rev-vdW-DF2//r²SCAN+rVV10 run on OH-terminated amorphous SiO2 (4.1 OH nm⁻²), reaction O-H* + ZnEt2 → O-ZnEt* + C2H6 (ZnEt2 = diethylzinc) at a full inhibitor layer of (dimethylamino)trimethylsilane (bound by SiMe3(NMe2) + H* → SiC3H9* + C2H7N; 2.8 per nm²), lateral cell area: 1.45 nm² (remark: not checked against measurements; one patch of a glass that a learned potential made; the slab has a lower form) finished: transition-state energy relative to the separated reactants = 0.73 eV, activation barrier from the adsorbed state = 1.19 eV, reaction energy before product desorption, relative to the separated reactants = -1.17 eV, net reaction energy with reactants and products at infinite separation = -0.95 eV